First-principles data

c-BN:C (F-43m) with C_N on 1.56% of N sites, 1.3×10²¹ cm⁻³ (neutral dopant in a 3m configuration, repeated periodically, cell clamped at the dopant-free r2SCAN lattice, SO coupling ignored) was studied in r²SCAN (remark: not checked against measurements; another form is close in energy, and other methods may prefer it; other states lie between the host-like edges), where its theoretical change in the band gap on doping (between the host-like band edges) equals -0.052 eV.
Within PBE0-D3(BJ)//ωB97X-D3(BJ), the gas-phase abstraction Ir(acac)(cod) + CH3 → Ir(cyclo[CH2CH2CHCHCH2CHCHCH])(acac) + CH4 (acac: acetylacetonate, cod: 1,5-cyclooctadiene) (remark: the same calculation in ωB97M-V missed its lab check on transition metals' reaction enthalpies) is found to have a reaction enthalpy at 298 K of -59.4 kJ/mol.
the gas-phase dissociative ionization of the YCl3–tetrahydrofuran complex to YCl3⁺, free neutral THF and 2 electrons (thf: tetrahydrofuran) was studied in B2GP-PLYP-D3(BJ)//ωB97X-D3(BJ) (remark: not checked against measurements), where its thermochemical threshold energy at 0 K equals 12.31 eV.
The reaction Ga-N-H* + AlCl3 → Ga-N-AlCl2* + HCl (next cycle's ligand exchange; following N-H* + GaMe3 → N-GaMe2* + CH4 and then N-GaMe2* + NH3 → N-GaMe(NH2)* + CH4 and then N-GaMe(NH2)* + NH3 → N-Ga(NH2)2* + CH4; the grafted Ga is bonded to one N and one NH2 of the surface) on β-Si3N4(0001) (NH2: 6.0/nm², NH: 6.0/nm²) (1.50 nm² surface cell) was studied in r2SCAN+rVV10 (remark: other bonds change too), where its highest occupied level of the slab (after the step, with any gaseous product gone, relative to vacuum) equals -4.87 eV, its lowest unoccupied level of the slab (after the step, with any gaseous product gone, relative to vacuum) equals -1.39 eV and its change in the cell's outward dipole (after the step, with any gaseous product gone, from the surface before the step) equals -0.42 e Å.